Computed values

Formula & Symmetry & Case & observed & Theory & Remark & Result \\
\hline
IrMoTa6(001) surface & I4/mmm, No. 139 & MoIr termination above 2 Ta & - & r2SCAN & - & work function 4.01 eV \\
C3H4KN7O & P21 & (001) surface, ending in H over HNO, from the bulk band edges & - & HSE06 & - & conduction band minimum below the vacuum level 1.82 eV \\
disilicon dinitride oxide (Si2N2O) & Cmc2_1, No. 36 & oxygen–silicon divacancy (V_O–V_Si) & - & HSE06 & v_O–v_Si(-4) may not be converged; v_Si(-4) may not be converged; v_Si can rearrange into a lower defect & pair binding energy (> 0 is attractive) for V_O^0 + V_Si^-4 → (V_O-V_Si)^-4 1.45 eV \\
bismuth-II(001) surface & - & Bi termination above Bi & Bi (R-3m): work function 4.25 eV (photoelectric) & r²SCAN+rVV10 & - & work function 4.05 eV \\